| formula | space group | theory | volume-normalized absorption cross section of a small nanosphere in water (400–700 nm) [μm²/μm³] | volume-normalized absorption cross section of a small nanosphere in water (700–1350 nm) [μm²/μm³] |
|---|---|---|---|---|
| rhombohedral CoAuTe₂ | R3̄m | DFT-r2SCAN | 11 | 3.2 |